When LaO₂ in Immm is calculated with SevenNet-0+D3(BJ) (machine-learned potential), the cell volume per atom is 16.1 Å3/atom.
When the (010) surface plane of ordered Hf₀.₅Ti₀.₅Ni in P2₁/m (5.9 Å thick film) is calculated with MS1, the WF is 3.96 eV.
We ran MS-B86bl on a neutral H interstitial in La2O in P4/mmm (24-atom cell, La-rich) (remark: doubtful: it includes the strain energy of another functional's geometry) and found that its ΔEf is -0.58 eV.
When Hᵢ⁰ in Pt₅RhY₂ in Pbam (pure-element reservoirs, 32-atom supercell) is calculated with DFT-PBEsol, the ΔEf is -0.31 eV.
When NbZrHf₆N₈ in C2 is calculated with DFT-PBEsol, the cell volume per atom is 11.3 Å3/atom.
When stannite HgCu₂SiTe₄ in I4̄2m is calculated with DFT-PBEsol, the calculated occupied-unoccupied gap is 0.050 eV.
When In substituting for Ga in Sc4RhPd2Ga in R-3m (1 in 4) is calculated with r2SCAN+SOC, the substitution energy is 0.45 eV.
We ran rev-vdW-DF2 on a free-standing 2D crystal of MoW₃S₇Se in Pm (N = 2 layers) (remark: doubtful) and found that its ionisation energy is 5.28 eV.